{"compound": "o-HfO2", "space_group": "Pca2_1, #29", "system": "Sc-for-Hf substitution next to a F-for-O substitution, charge -1, spin 1/2, on the O site with 3 Hf at a mean 2.10 Å, about C1 symmetry, nucleus: Sc with 6 O at 2.11 to 2.36 Å and 1 F at 2.14 Å, part of the defect, 3.89 Å from the atom with the most spin", "method": "HSE", "remark": "not checked against measurements; this charge is never the stable one; the electron may be partly the host's own", "e²qQ/h of ⁴⁵Sc [MHz]": 13.5, "η": 0.37}
{"compound": "non-crystalline ZnSnO3", "system": "reaction Zn-O + NH3 → Zn-NH2 + H-O of one molecule with one Zn-O bond, one Zn–O bond (2.01 Å, chosen for a low saddle-point energy), Zn under attack 4-fold coordinated by O, leaving O shared by 2 Sn and 1 Zn at 98° and 132° to the bond", "method": "rev-vdW-DF2 on r²SCAN+rVV10 geometries", "remark": "not checked against measurements; a learned potential made the glass; other bonds change too; the search is unsure in glasses with a metal; the energy may include a settling of the glass", "energy of the molecular precursor state relative to the gas-phase molecule plus the empty glass [eV]": 0.56}
{"compound": "Rh(acac)3(ads) → Rh(acac)2(ads) + acac(ads) on NH-precovered Rh(211) (5.6 NH/nm²)", "system": "1.78 nm² cell, acac: acetylacetonate", "method": "optB88-vdW//rev-vdW-DF2", "remark": "the same calculation in rev-vdW-DF2 missed its lab check on clean surfaces' barriers; DFT didn't follow the whole path", "Ea from the adsorbed reactant [eV]": 1.28}
{"compound": "layered hexagonal polymorph of Al0.67Sc0.33N (kept unbuckled) containing 2.08% silicon in its cation sublattice and 2.08% carbon in its anion sublattice", "system": "no applied stress, one SQS realization with cell contents Al31Sc16SiCN47", "method": "HSE06 on r²SCAN+rVV10 geometries", "remark": "this method missed its lab check", "calculated band gap (counting any defect levels) [eV]": 2.52}
{"compound": "one F atom replacing one O atom in amorphous In-Ga oxide (In:Ga atomic ratio 3:1)", "system": "O site, originally CN = 4 with r(O–In) = 2.15, 2.16, 2.17, 2.21 Å", "method": "DD-PBE0", "remark": "a learned potential made the glass; not checked against measurements; one site in one model", "Fermi level, counted upwards from the conduction band minimum, at which the ion takes two electrons and parts into a neutral O vacancy and a distant ion (charge +1) [eV]": 0.63}
{"compound": "amorphous In-Ga oxide (In:Ga = 1:2)", "system": "O atom (bonded to 2 In and 1 Ga; to 1 In and 2 Ga without the defect; 1.75 Å from the defect) at an O vacancy (charge +2; the missing O was bonded to 1 In and 2 Ga; nearest metals In at 2.1 Å, Ga at 2.2 Å, Ga at 2.4 Å, Ga at 3.0 Å and Ga at 3.7 Å)", "method": "HSE06 on r²SCAN geometries", "remark": "such values missed their lab check; a learned potential made the glass; includes a lasting rearrangement of the glass", "¹⁷O quadrupole coupling C_Q (eQV_zz/h) [MHz]": 5.40}
{"compound": "wurtzite AlN", "system": "Pt-for-Al substitution, charge +1, spin 1, about C3v symmetry, nucleus: N with 3 Al at 1.88 to 1.91 Å and 1 Pt at 2.05 Å, 2.05 Å from the atom with the most spin, mean of 3 alike", "method": "PBEsol on HSE06 geometries", "isotropic part of the nitrogen-14 hyperfine tensor [MHz]": 6.21, "¹⁴N anisotropic hyperfine constant b (A∥ = a + 2b) [MHz]": 4.04, "e²Qq/h (¹⁴N) [MHz]": 2.89, "spin-up minus spin-down electron count in the atom's Voronoi cell [electrons]": 0.274}
{"compound": "(101) face of alpha-cristobalite SiO2 with 2.4 O-bound trimethylsilyl groups and 2.4 OH groups per square nanometre", "system": "Cl atom (bonded to Nb; Cl-Nb 2.27 Å) of intact adsorbed NbCl5, adsorbate coverage of 0.61 per nm²", "method": "r²SCAN+rVV10", "remark": "one of several forms of this termination", "z − z(top heavy atom of the adsorbate-free surface) [Å]": 0.8}
{"compound": "amorphous In-Zn oxide (In:Zn = 1:3)", "system": "O atom (bonded to 2 In and 2 Zn; 2.78 Å from the defect) at an O vacancy holding two H (charge 0; as two H on metals; the missing O was bonded to 1 In and 3 Zn; nearest metals In at 2.0 Å, Zn at 2.1 Å, Zn at 2.1 Å, Zn at 2.3 Å and In at 3.3 Å)", "method": "r²SCAN", "remark": "not checked against measurements; a learned potential made the glass; with the core hole its sign may differ", "initial-state oxygen 1s core-electron binding energy minus its mean value in the film without defects [eV]": 0.25, "initial-state oxygen 1s core-electron binding energy minus that of the same atom without the defect [eV]": 0.09}
{"compound": "amorphous Ga2O3 (a-Ga2O3)", "system": "Ga atom (neighbours O at 1.90, 1.91, 1.97 and 2.05 Å; H at 1.57 Å; nearest metal Ga at 3.04 Å; 1.57 Å from the defect) at interstitial H (charge -1; as H on metal; nearest metals Ga at 1.6 Å, Ga at 2.5 Å, Ga at 3.0 Å, Ga at 3.2 Å and Ga at 3.3 Å)", "method": "HSE06 ΔSCF on r²SCAN geometries", "remark": "not checked against measurements; a learned potential made the glass; usually not the lowest form at this charge; includes a lasting rearrangement of the glass; without the cell's charged background, about 0.2 eV higher per unit of positive charge", "EB(Ga 2p) − ⟨EB(Ga 2p, defect-free film)⟩ [eV]": -0.68}
{"compound": "hexagonal La2O3", "space_group": "P-3m1", "system": "C on La's site, net spin 2 μB at charge -3 and 1 μB at charge -4", "method": "HISS", "remark": "the same atoms are lower as another defect; this method missed its lab check", "charge-state transition level (3-/4-) referenced to the VBM [eV]": 4.97, "charge-state transition level (3-/4-) under the CBM [eV]": 0.92}
{"compound": "N-covered Ge(100) at 6.3 N atoms/nm², starting from the clean p(2×2) buckled-dimer surface", "system": "removal of one surface atom as Ge(g), surface unit cell of 1.28 nm²", "method": "rev-vdW-DF2//r²SCAN+rVV10", "remark": "not checked against measurements; a rebuilt layer, which a real surface needn't reach; an upper bound", "removal energy of the most easily removed site found, with surface species providing any ligands [eV]": 4.11}